Simulation summary

* CaBeSiO4 in Cm: r2SCAN+SOC valence-band spin splitting 0.00 meV, spin-splitting energy ΔE (CB) 0.00 meV
* hexagonal Ti3PtN2 in #194: r²SCAN N(E_F) 0.43 per eV per atom
* TlPt(PO4)2 in R-3: r²SCAN P–O nearest-neighbor distance 1.52 Å, Pt–O nearest-neighbor distance 1.98 Å, Tl–O nearest-neighbor distance 2.85 Å
* cubic Np3BaCs4O12 in #229: r2SCAN+U net magnetic moment μ 0.0 μB/atom
* tetragonal MgLa5 in #123: r²SCAN bulk modulus B_0 24 GPa
* orthorhombic PdDyGe in #44: r²SCAN ω_p 2.97 eV, root-mean-square Fermi velocity 4.13 ×10⁵ m/s, ρ_0 × λ 27.6 ×10⁻¹⁶ Ω m², ω_p,min 2.04 eV, ħω_p (max) 3.87 eV, ρλ along the most favorable axis 15.1 ×10⁻¹⁶ Ω m²
* tetragonal Cu2BaSb2 in #139: r²SCAN Ba 5d PDOS at E_F (states/eV/Ba atom) 0.28, Cu 3d PDOS at E_F (states/eV/Cu atom) 0.094, Sb 5s PDOS at E_F (states/eV/Sb atom) 0.053, Sb 5p PDOS at E_F (states/eV/Sb atom) 0.50
* monoclinic HgK2TeSe in #11: r2SCAN+rVV10 shifted to the HSE06 gap calculated offset of the absorption onset above the band gap 0.12 eV, absorption threshold for vertical transitions at α = 10 μm⁻¹ 2.28 eV, direct absorption coefficient at 589 nm 7.1 per μm, η_max of an ideal 0.5 μm thick solar cell (direct transitions only) 26.4 %